First-principles data

crystal  case  method  remark  result
CH$_3$OH* dissociation to CH$_3$O* and H* on the Ru(10$\bar{1}$5) surface with 1.8 preadsorbed EtCp ligands per nm²  simulation cell of 1.69 nm² in the surface plane  optB88-vdW//rev-vdW-DF2  the same calculation in rev-vdW-DF2 missed its lab check on clean surfaces' barriers  activation barrier from the adsorbed reactant 0.52 eV; reverse activation barrier from the separately adsorbed products 1.50 eV
the reaction H2O* → OH* + H* on Al-terminated D023-ZrAl3(110)  -  optB88-vdW//rev-vdW-DF2  the same calculation in rev-vdW-DF2 missed its lab check  activation barrier from the adsorbed reactant 0.39 eV; energy of the transition state relative to the gas-phase reactant -0.20 eV
bond cleavage in Rh(CH$_2$CHCH$_2$)(CO)$_2$* yielding Rh(CH$_2$CHCH)(CO)$_2$* and H* on the Al/Rh-terminated (110) facet of RhAl decorated with Rh adatoms at 15.8 nm⁻²  simulation cell of 1.01 nm² in the surface plane  RPBE//rev-vdW-DF2  it may split as it lands  activation barrier from the adsorbed reactant 0.49 eV
the reaction cyclo[CH(SiH)CHCHCHCH]* → cyclo[CH(Si)CHCHCHCH]* + H* on Mo/Si-terminated tetragonal MoSi2(110)  -  r²SCAN+rVV10//rev-vdW-DF2  the same calculation in rev-vdW-DF2 missed its lab check  activation barrier from the adsorbed reactant 0.67 eV
elementary step Si$_3$H$_8$* → SiH$_3$SiH$_2$* + SiH$_3$* on CoSi(100) (Co/Si termination) precovered with 3.4 CO per nm²  simulation cell of 1.17 nm² in the surface plane  optB88-vdW//rev-vdW-DF2  the same calculation in rev-vdW-DF2 missed its lab check on clean surfaces' barriers; it may split as it lands; the barrier may be too low, as DFT didn't follow the whole path  activation barrier from the adsorbed reactant 0.51 eV
surface reaction cyclo[C(CHCH$_3$)CHCHCHCH]* → cyclo[C(CHCH$_2$)CHCHCHCH]* + H* over the Al-terminated (10$\bar{1}$1) plane of Ni$_2$Al$_3$  -  optB88-vdW//rev-vdW-DF2  the same calculation in rev-vdW-DF2 missed its lab check  activation barrier from the adsorbed reactant 1.23 eV; energy of the transition state relative to the gas-phase reactant -1.64 eV
Si$_2$H$_6$* → SiH$_3$SiH$_2$* + H* over Si-terminated tetragonal WSi$_2$(112) in the presence of 4.8 CH$_3$ per nm²  simulation cell of 1.24 nm² in the surface plane  RPBE//rev-vdW-DF2  the reactant is unbound in this method, so this means little  activation barrier from the adsorbed reactant 1.42 eV
the reaction HCOOH* → HCO* + OH* on Rh(111) precovered with 1.3 acac per nm²  1.57 nm² cell, acac: acetylacetonate  optB88-vdW//rev-vdW-DF2  the same calculation in rev-vdW-DF2 missed its lab check on clean surfaces' barriers; the barrier may be too high, as the path starts above the reactants' lowest state  activation barrier from the adsorbed reactant 0.57 eV; reverse activation barrier from the separately adsorbed products 0.65 eV
reaction Ni(CH2CHCH2)(Cp)* → Ni(CH2CHCH2)* + (Cp)* on Ni/Si-terminated NiSi(111) precovered with 3.5 CH3 per nm²  simulation cell of 1.16 nm² in the surface plane  optB88-vdW//rev-vdW-DF2  the same calculation in rev-vdW-DF2 missed its lab check on clean surfaces' barriers; the layer rearranges into a higher form than its reference, and a lower one may exist; the barrier may be far too high, as the path may not begin at the reactant's lowest pose  activation barrier from the adsorbed reactant 0.74 eV
reaction Pt(MeCp)(CH3)2* → Pt(MeCp)(CH3)* + CH3* on Si-terminated PtSi(011) (axes b < a < c)  -  r²SCAN+rVV10//rev-vdW-DF2  the same calculation in rev-vdW-DF2 missed its lab check  activation barrier from the adsorbed reactant 0.57 eV
reaction CoCp(CO)2* → Co(CO)2* + (Cp)* on Si-terminated CoSi2(111) precovered with 6.1 Co per nm²  simulation cell of 1.49 nm² in the surface plane  optB88-vdW//rev-vdW-DF2  the same calculation in rev-vdW-DF2 missed its lab check on clean surfaces' barriers; an adsorbed state may be short-lived; it may split as it lands; DFT didn't follow the whole path  activation barrier from the adsorbed reactant 0.88 eV
H-transfer step from adsorbed CH$_3$OH to the Ir(100) surface, CH$_3$OH* → CH$_3$O* + H*  -  optB88-vdW//rev-vdW-DF2  the same calculation in rev-vdW-DF2 missed its lab check  activation barrier from the adsorbed reactant 0.54 eV; energy of the transition state relative to the gas-phase reactant -0.24 eV